r2SCAN run on LaMgGa4 [P6/mmm, no. 191] finished: bare conduction-electron plasma energy Ep = 4.77 eV, lowest principal unscreened plasma frequency = 2.80 eV, lowest plasmon frequency = 13.32 eV, −Re(ε)/Im(ε) at a wavelength of 633 nm = 0.61, solar absorptance αs (opaque) = 30 %, VLT (10 nm film) = 22 %